Within r²SCAN+SOC, an In$_{3}$Te(110) slab (P4/mmm, No. 123) (film thickness 5.6 Å) is found to have a density of electronic states g(E) within roughly 0.2 eV on either side of the Fermi level of 0.474 states/eV per atom.

a ZrTiMoPd(110) slab (F$\bar{4}$3m, No. 216) (film thickness 4.5 Å) was studied in HSE06, where its calculated E$_{gap}$ equals 0.00 eV.

Within LDA, I substituting for Se in Zr3S5Se (P1) (1 in 4) (remark: doubtful: it includes the strain energy of another functional's geometry) is found to have a substitutional energy of -0.32 eV.

Within CHGNet 0.3.0 (machine-learned potential), a CaNi$_{4}$Sn$_{2}$(101) slab (I4/mcm, No. 140) (film thickness 10.9 Å) is found to have a specific surface energy of 0.91 J/m².